methylated amorphous SiO2 (a model of SiOCH), with 2.8 Si-CH3 and 1.4 OH per nm², reaction O-H* + Ru(EtCp)2 → O-Ru(EtCp)* + EtCpH (Ru(EtCp)2 = bis(ethylcyclopentadienyl)ruthenium) at a full inhibitor layer of bis(dimethylamino)dimethylsilane (bound by SiMe2(NMe2)2 + H* → SiC4H12N* + C2H7N; 0.7 per nm²), 1.45 nm² cell by r2SCAN+rVV10 (remark: not checked against measurements; an unconfirmed saddle; one patch of a glass that a learned potential made; the slab may have a lower form) -> transition-state energy (relative to the separated reactants) 1.71 eV, activation barrier (from the adsorbed state) 2.47 eV, shift of the transition-state energy by the inhibitor (inhibited less uninhibited surface, each at its best site) 0.52 eV
a-Si₃N₄ with 4.3 NH₂/nm² and 4.3 NH/nm², reaction N-H* + MoOF4 → N-MoF4(OH)*, in-plane cell area 1.16 nm² by optB88-vdW//r2SCAN+rVV10 (remark: r2SCAN+rVV10 missed its lab check on barriers; a higher saddle may lie on the way; its edge-sharing tetrahedra may be unusually reactive; one patch of a glass that a learned potential made; the saddle may be that of another motion; the slab has a lower form) -> transition-state energy (relative to the separated reactants) -0.29 eV
clean W(110), reaction HfCp2Me2 → Hf(C5H5)2Me* + Me* (HfCp2Me2 = bis(cyclopentadienyl)dimethylhafnium), in-plane cell area 1.13 nm² by optB88-vdW//r2SCAN+rVV10 (remark: r2SCAN+rVV10 missed its lab check on barriers) -> transition-state energy (relative to the separated reactants) -1.56 eV
clean Ru(0001), reaction Ru(tmm)(CO)3 → Ru(tmm)(CO)2* + CO* (Ru(tmm)(CO)3 = tricarbonyl(trimethylenemethane)ruthenium) at a full inhibitor layer of isopropanol (bound by iPrOH → C3H7O* + ½ H2; 3.8 per nm²), in-plane cell area 1.57 nm² by optB88-vdW//r2SCAN+rVV10 (remark: not checked against measurements; from a constrained structure, not a true saddle; the inhibitors move aside, over an unknown barrier; the top may be a constrained point on the way into the layer) -> transition-state energy (relative to the separated reactants) 0.87 eV, shift of the transition-state energy by the inhibitor (inhibited less uninhibited surface, each at its best site) 4.02 eV
vitreous ZrSiO₄, reaction Si-O + H2O → Si-OH + H-O of one molecule with one Si-O bond, attack on Si with 4 O ligands, at one bond of length 1.67 Å selected for a low TS, leaving O attached to 1 Si and 2 Zr at 98° and 105° relative to the bond by PBE0-D3(BJ) on r2SCAN+rVV10 geometries (remark: barely checked against measurements; a learned potential made the glass; probably about 0.2 eV too low, to judge by coupled cluster on molecules; the search is unsure in glasses with a metal) -> transition-state energy (relative to the free gas and the empty glass) 0.03 eV
a-HfO₂ with a surface OH coverage of 6.7 per nm², reaction O-H* + Hf(NMe2)4 → O-Hf(NMe2)3* + HNMe2 (Hf(NMe2)4 = tetrakis(dimethylamido)hafnium) at a full inhibitor layer of pyrrole (bound by pyrrole + OH* → C4H4N* + H2O; 3.3 per nm²), in-plane cell area 1.19 nm² by ωB97M-V//r2SCAN+rVV10 (remark: not checked against measurements; an unconfirmed saddle; one patch of a glass that a learned potential made) -> transition-state energy (relative to the separated reactants) -0.49 eV, activation barrier (from the adsorbed state) 0.64 eV, shift of the transition-state energy by the inhibitor (inhibited less uninhibited surface, each at its best site) 1.64 eV
a-Al₂O₃ with a surface OH coverage of 7.2 per nm², reaction O-H* + AlMe2(OiPr) → O-AlMe(OiPr)* + CH4 (AlMe2(OiPr) = isopropoxodimethylaluminium) at a full inhibitor layer of acetic acid (bound by AcOH + OH* → C2H3O2* + H2O; 5.4 per nm²), less one molecule per cell,, in-plane cell area 1.11 nm² by ωB97M-V//r2SCAN+rVV10 (remark: not checked against measurements; one patch of a glass that a learned potential made; the reference layer relaxed to a lower form; the slab has a lower form) -> transition-state energy (relative to the separated reactants) -0.21 eV, activation barrier (from the adsorbed state) 1.52 eV, shift of the transition-state energy by the inhibitor (inhibited less uninhibited surface, each at its best site) 1.53 eV, reaction energy (from the separated reactants to the adsorbed products) -1.04 eV, reaction energy (from the separated reactants to the separated products) -1.24 eV
clean TiN(100) surface, reaction [C6H6N]* + Ru(dmbd)(CO)3 → [C6H6N]Ru(dmbd)(CO)2* + CO (Ru(dmbd)(CO)3 = tricarbonyl(2,3-dimethylbutadiene)ruthenium) at a full inhibitor layer of aniline (bound by aniline → C6H6N* + ½ H2; 4.5 per nm²), in-plane cell area 1.78 nm² by r2SCAN+rVV10 (remark: not checked against measurements; from a constrained structure, not a true saddle) -> transition-state energy (relative to the separated reactants) 4.34 eV
clean Mo(110), reaction [C4H9S]* + TaCl5 → Cl* + [C4H9S]TaCl4* at a full inhibitor layer of butanethiol (bound by BuSH → C4H9S* + ½ H2; 5.9 per nm²), less one molecule per cell,, in-plane cell area 1.54 nm² by rev-vdW-DF2//r2SCAN+rVV10 (remark: not checked against measurements; the top may be a constrained point on the way into the layer) -> transition-state energy (relative to the separated reactants) 0.75 eV
a-TiO₂ with a surface OH coverage of 4.1 per nm², reaction Ru(tmm)(CO)3 → Ru(tmm)(CO)2* + CO (Ru(tmm)(CO)3 = tricarbonyl(trimethylenemethane)ruthenium) at a full inhibitor layer of pyridine (bound by pyridine + H* → C5H6N*; 1.4 per nm²), in-plane cell area 1.46 nm² by r2SCAN+rVV10 (remark: not checked against measurements; an unconfirmed saddle; one patch of a glass that a learned potential made; the reference layer relaxed to a lower form) -> transition-state energy (relative to the separated reactants) 1.01 eV, activation barrier (from the adsorbed state) 1.75 eV, shift of the transition-state energy by the inhibitor (inhibited less uninhibited surface, each at its best site) 0.03 eV